Calculated properties

GGA-PBEsol predicts that the (001) Ir2Rh surface (I4/mmm) (11.4 Å film) has a work function of 5.70 eV.

HSE03 predicts that the (11-20) Sr2LaRh surface (R3m) (4.1 Å film) (remark: doubtful: the cells may differ in a second way, such as a distortion that only some of them made, so their differences needn't come from the stated change) has a work function of 2.37 eV.

r2SCAN+SOC gives the (10-10) Ba2Cu6P3 surface (P-62m) (6.7 Å film) a work function of 2.37 eV.

r2SCAN+SOC gives the (010) WMoGe2Si2 surface (Amm2) (6.9 Å film) a work function of 4.34 eV.

LDA predicts that a film with its surfaces parallel to the (111) planes of ordered Mg2Si0.25Sn0.75 (about 12 Å thick, with Zn for the outermost Mg) has a work function of 4.75 eV.

r2SCAN+SOC gives the (11-20) surface of LaAu2ZnAl2 (P-3m1) (4.4 Å film) a work function of 4.17 eV.

GGA-PBEsol predicts that a film with its surfaces parallel to the (110) planes of W2IrRh (about 8 Å thick, with Co for the outermost Rh) has a work function of 4.74 eV.

rMS-RPBEl predicts that the (100) RuRh4Pt4 surface (I4/mmm) (16.3 Å film) has a work function of 4.62 eV.

BEEF-vdW predicts that a film with its surfaces parallel to the (11-20) planes of KZrTe2 (about 8 Å thick (on the ordered crystal's own axes)) has a work function of 3.63 eV.

vdW-DF3-opt2 gives the (001) Sc3BiTe2 surface (Immm) (12.4 Å film) a work function of 3.58 eV.

GGA-PBEsol gives the (110) CoPd2Al3 surface (P4/mmm) (8.2 Å film) a work function of 4.91 eV.

r2SCAN+SOC predicts that the (10-10) Ca3Pt2In3 surface (P-62m) (19.1 Å film) has a work function of 2.92 eV.